Within DFT-HSE06, the O_i–H_i pair in 4H-SiC (ground-state structure at each charge state q) (remark: it may have changed its form; not checked against measurements) is found to have a (+1/-1) charge transition level above the VBM at -2% biaxial strain in the (001) plane of 2.376 eV.
Within r²SCAN+rVV10, the reaction [C4H9O3P]H* + Ru(EtCp)2 → [C4H9O3P]Ru(EtCp)* + EtCpH (Ru(EtCp)2 = bis(ethylcyclopentadienyl)ruthenium) at a full inhibitor layer of butylphosphonic acid (bound by BuPO3H2 + OH* → PC4H10O3* + H2O; 3.3 per nm²), less one molecule per cell, on amorphous HfO2 with 6.7 OH per nm² (1.19 nm² cell) (remark: not checked against measurements; one patch of a glass that a learned potential made) is found to have an energy change of reaction from isolated reactants to adsorbed products of 0.59 eV and an E(separated products) − E(separated reactants) of 1.43 eV.
Within HSE06+rVV10 on r²SCAN+rVV10 geometries, single aluminum adatom on suspended monolayer MoSe2 (1H polytype) without defects (remark: not checked against measurements) is found to have a penetration barrier through the sheet from the landing site of 1.76 eV.
The reaction Ru(EtCp)2 → C14H17Ru* + H* (by C-H scission; Ru(EtCp)2 = bis(ethylcyclopentadienyl)ruthenium) at a full inhibitor layer of trimethoxy(propyl)silane (bound by Si(nPr)(OMe)3 → SiC5H13O2* + CH2O* + ½ H2; 2.0 per nm²), less one molecule per cell, on bare W(110) (1.48 nm² cell, gas at 10 Pa) was studied in transition-state theory on optB88-vdW//r²SCAN+rVV10 (remark: not checked against measurements; the reference layer relaxed to a lower form; with estimated vibrations), where its log10 of the net rate per site in s⁻¹ at 150 °C, ignoring competing reactions equals 4.2, its log10 of the net rate per site in s⁻¹ at 250 °C, ignoring competing reactions equals 4.1 and its log10 of the net rate per site in s⁻¹ at 350 °C, ignoring competing reactions equals 4.1.
Within harmonic transition-state theory on RPBE//rev-vdW-DF2, the decomposition step of surface-bound cyclic C(CH2CH3)CH2CH2CH2CH2CH to cyclic C(CH2CH3)CH2CH2CH2CHCH plus adsorbed H on Mo(110) is found to have a lg(k_rev/s⁻¹) at 300 °C, site-normalised, unit coverages of 7.4 and a base-10 logarithm of the reactive sticking coefficient at 300 °C of -8.6.
an isolated slab of 6 cation layers cleaved from bulk rutile TiO2 (P42/mnm) along the (101) plane (2×1 slab model with a 50 Å² cross section, 1 NH3 added to each of its two faces) was studied in r²SCAN+rVV10 (remark: the same calculation in HSE06 missed its lab check; sensitive to the arrangement of H; the k-mesh can miss a band edge), where its ionization energy from the bulk VBM averaged over both surfaces equals 5.60 eV.
Within rev-vdW-DF2, the reaction CH3CH(CH2)O* → CH3CH(CH)O* + H* on Si/Ti-terminated C54-TiSi2(131) (axes a < b < c) (remark: this method missed its lab check) is found to have a barrier height from the adsorbed reactant to the transition state of 0.92 eV.
Within PBE0-D3(BJ)//ωB97X-D3(BJ), the gas-phase dissociative ionization e⁻ + HfH2Cl → HfHCl + H⁺ + 2 e⁻ (remark: not checked against measurements) is found to have a thermodynamic threshold energy at 0 K of 16.74 eV.